First-principles data

m-ZrO₂, Zr-site La adjacent to O-site Cl, charge -1, spin 1/2, on the O site with 3 Zr at a mean 2.09 Å, about C1 symmetry, nucleus: Zr with 7 O at 2.06 to 2.30 Å, 3.09 Å from the atom with the most spin; PBEsol on HSE06 geometries (remark: hardly checked against measurements for such a metal; the orbital term is left out, and may be large; the isotropic part lacks core polarization); anisotropic component (A∥ − A_iso)/2 of the ⁹¹Zr hyperfine tensor: -6.99 MHz
otherwise H-covered Si(110), band of the Si-Si stretch of SiH3 bonded to Si (mixed with the motion of the slab's own bonds; one mode per cell) at the reacting site after the step Si2H6(g) → SiH3* + SiH3* (at two bonded surface atoms (bare Si and bare Ge)), 1.3 nm² cell; r2SCAN+rVV10 (remark: the product may have lower forms); average length of the stretching bonds: 2.358 Å; Cartesian interatomic force constant along the bond: 8.4 eV/Å²